crystal & symmetry & theory & remark & result \\
\hline
Ti2MoCo & Fm-3m & r2SCAN meta-GGA & - & λ at the reflectance dip 650 nm; dip reflectivity R_dip 56 % \\
Ca2SiTe4 & Pnma & r²SCAN+rVV10 & - & mean atoms-in-molecules (AIM) basin volume for Ca 15.1 Å³; mean atoms-in-molecules (AIM) basin volume for Si 16.1 Å³; mean atoms-in-molecules (AIM) basin volume for Te 49.7 Å³ \\
VSe2O6 & P4cc & r²SCAN+U & - & valence band effective density of states Nv at 300 K 1.3e+21 cm⁻³; spacing between the uppermost valence band and the next one of like spin 0.00 eV; magnitude of the VBM offset between spin channels 0.07 eV \\
CaEuV2O6 & Pmn2_1 & r²SCAN+U & - & spontaneous magnetization 0.69 T; DOS spin polarization at EF 81 % \\
Ag2Sc2NpSe6 & C2/m & r²SCAN+rVV10 & - & net magnetic moment μ 0.00 μ_B/atom \\
YSc4Zr & Amm2 & r2SCAN meta-GGA & - & net magnetic moment μ 0.00 μ_B/atom \\
Mg2PdAl6 & P-3m1 & r2SCAN meta-GGA & - & electric field gradient (EFG) Vzz at magnesium nuclei 0.78 ×10²¹ V/m²; ηQ(Mg) 0.00; magnitude of the Mg quadrupole coupling constant 3.77 MHz; maximum magnesium nuclear quadrupole resonance (NQR) frequency 1.13 MHz; electric field gradient (EFG) Vzz at palladium nuclei -2.88 ×10²¹ V/m²; ηQ(Pd) 0.00 \\
La2SbP & P4/mmm & HSE06 hybrid DFT & - & calculated VBM–CBM gap 0.00 eV \\
Na2YSbTe4 & P2/m & r²SCAN+rVV10 & - & energy offset between the first and second valence bands 0.82 eV \\
Tl3Mn2Cl2F5 & I4/mmm & r²SCAN+U+rVV10 & - & Tl 6s electron count per atom (filled states) 1.9; mean energy of the filled thallium 6s states measured from the valence band edge -3.11 eV; Tl 6p electron count per atom (filled states) 0.6; mean energy of the filled thallium 6p states measured from the valence band edge -3.60 eV; Mn 3d electron count per atom (filled states) 5.1; mean energy of the filled manganese 3d states measured from the valence band edge -2.07 eV \\
NiRhO4 & I4_1md & r²SCAN+U & - & ρλ product along the least favorable axis 35.5 ×10⁻¹⁶ Ω m²; spin polarization of the current 25 % \\
Zr3Pd4P4 & Immm & r2SCAN meta-GGA & - & cell volume per atom 16.0 Å³ per atom \\
Yb2CdGe2 & P4/mbm & r2SCAN meta-GGA & - & mean atoms-in-molecules (AIM) basin volume for Yb 17.1 Å³; mean atoms-in-molecules (AIM) basin volume for Cd 26.3 Å³; mean atoms-in-molecules (AIM) basin volume for Ge 25.9 Å³ \\
Ti3Nb2Sn & Cmmm & r2SCAN meta-GGA & - & D(EF) with spin-orbit interaction 1.06 per eV per atom \\
Li2CoOF3 & P41 & r²SCAN+U & - & cell volume per atom 10.1 Å³ per atom \\
HfZrTiNb & P4mm & r2SCAN meta-GGA & - & absorptive part of the interband relative permittivity at 3 eV 16; absorptive part of the interband relative permittivity at 5 eV 9.0 \\
DyMoB4 & Pbam & HSE06 hybrid DFT & 4f levels left out & calculated VBM–CBM gap 0.48 eV \\
Ti6CrGa5 & Immm & r2SCAN meta-GGA & - & electric field gradient (EFG) Vzz at chromium nuclei -5.50 ×10²¹ V/m²; ηQ(Cr) 0.32; magnitude of the Cr quadrupole coupling constant 19.9 MHz; maximum chromium nuclear quadrupole resonance (NQR) frequency 10.1 MHz \\
Ba3ScGa2O8 & C2/m & r2SCAN meta-GGA & - & formation energy relative to the convex hull 60 meV atom⁻¹; cohesive energy per atom 5.49 eV atom⁻¹; mass density 5.54 g/cc \\
K2TaTe3O12 & R-3m & r2SCAN meta-GGA & - & unscreened plasma frequency 1.88 eV; √⟨v_F²⟩ 3.74 ×10⁵ m/s; resistivity–mean free path product (ρλ) 54.7 ×10⁻¹⁶ Ω m²; ħω_p,min 1.78 eV; max. plasma freq. 1.93 eV; product of bulk resistivity and mean free path (ρ0λ) along the optimal axis 48.5 ×10⁻¹⁶ Ω m² \\
Mg3MoPd12 & P4/mmm & r2SCAN meta-GGA & - & color coordinate L* 82; CIE a* 2; b* value -1; C* (CIELAB color) 2 \\
Ca3Zn3Al2 & Pnma & r2SCAN meta-GGA & - & Zn 3d electron count per atom (filled states) 10; occupied Zn 3d band centre relative to EF -7.39 eV; Al 3p electron count per atom (filled states) 3.5; occupied Al 3p band centre relative to EF -2.20 eV \\
AgPdCl3 & C2/m & r²SCAN+rVV10 & - & electron mass 15° off the [101] direction 0.61 m_e; b-axis electron effective mass 1.2 m_e; electron effective mass at 28° from the c axis 27 m_e \\
thortveitite-type manganese pyrophosphate & - & r²SCAN+U & - & P–O nearest-neighbor distance 1.52 Å; Mn–O nearest-neighbor distance 2.14 Å \\